{"formula": "KBePO4", "sg": "Pna21", "xc": "r²SCAN+rVV10", "formation enthalpy [eV per atom]": -2.74}
{"formula": "LiCaFeAs2", "sg": "P21/c", "xc": "r²SCANh", "electronic band gap (r2SCANh hybrid meta-GGA) [eV]": 1.21, "Eg,dir − Eg (r2SCANh) [eV]": 0.00}
{"formula": "TlAs4O6(N3)", "sg": "P6/mmm", "xc": "r²SCAN+rVV10", "lowest optical phonon frequency [cm^-1]": 31, "highest Γ-point phonon frequency including LO–TO splitting [cm^-1]": 2145, "total width of the hyperbolic bands [cm^-1]": 217, "wavenumber of the lowest infrared-active vibration [cm^-1]": 48}
{"formula": "TlTaOI4", "sg": "C2", "xc": "r²SCAN, of the electrons alone, at long wavelengths", "birefringence magnitude": 0.407, "n": 2.625}
{"formula": "ordered Zr0.5Ti0.5NI", "sg": "Pmm2", "xc": "r²SCAN+D4", "formation enthalpy [eV per atom]": -1.51}
{"formula": "YGeSbO6", "sg": "P312", "xc": "a calculation of effective masses (r²SCAN on HSE06's structure, without spin-orbit coupling)", "effective hole mass mh* along the direction of smallest mass [mₑ]": 2.79, "hole effective mass in the heaviest direction [mₑ]": 6.87, "energy separation to the next band at the valence band maximum [eV]": 0.23, "minimum interband spacing to the next-higher band over near-edge electron states [eV]": 2.50, "minimum energy spacing between the highest and second-highest valence bands near the band edge [eV]": 0.00, "splitting between the spin-up and spin-down conduction band minima [eV]": 0.00}
{"formula": "ZnTiMoO6", "sg": "R3", "xc": "r²SCAN", "volume per atom [Å³/atom]": 11.5}
{"formula": "K3Ta(O2)4", "sg": "I-42m", "case": "compare: mixture", "xc": "RPBE", "RPBE equilibrium volume [Å³/atom]": 17.59, "RPBE formation energy [eV per atom]": -1.322}
{"formula": "Cs2PdH4", "sg": "I4/mmm", "xc": "r²SCAN", "crystallographic density Dx [g/cm3]": 3.60, "energy above the convex hull of competing phases [meV per atom]": -29, "cohesive energy (E_coh) [eV per atom]": 2.46}
{"formula": "Ba4Sb6Te9S4", "sg": "C2/m", "xc": "r²SCAN", "volume per atom [Å³/atom]": 36.5}
{"formula": "TaVP", "sg": "Pnma", "xc": "GGA-PBEsol", "net magnetization [μ_B/atom]": 0.00}
{"formula": "Li3ZnSi2", "sg": "R3m", "xc": "r²SCAN", "volume per atom [Å³/atom]": 16.4}
{"formula": "Li2ZnGeS4", "sg": "Pmn21", "xc": "HSE06", "calculated energy band gap [eV]": 3.43, "experiment": "Li2ZnGeS4 (α, orthorhombic): band gap = 4.07 eV"}
{"formula": "BiI3", "sg": "P6322", "xc": "r²SCAN+rVV10", "net magnetization [μ_B/atom]": 0.00}
{"formula": "SrTh2N2F4", "sg": "I4/mmm", "xc": "r²SCAN", "formation enthalpy [eV per atom]": -3.50}
{"formula": "AlTeBr3Cl4", "sg": "P213", "xc": "r²SCAN+D4, harmonic", "min ω_opt(Γ) (r2SCAN, < 0 if imaginary) [cm^-1]": 16, "highest Γ-point phonon frequency without LO-TO splitting (r2SCAN) [cm^-1]": 543, "lowest r2SCAN vibrational frequency among modes that double the unit cell (negative for an imaginary mode) [cm^-1]": 12, "max. imag. phonon freq. (r2SCAN, listed as negative, 0 if none) [cm^-1]": 0, "maximum phonon energy ħω_max (r²SCAN) [cm^-1]": 547, "average phonon frequency (r2SCAN) [cm^-1]": 157}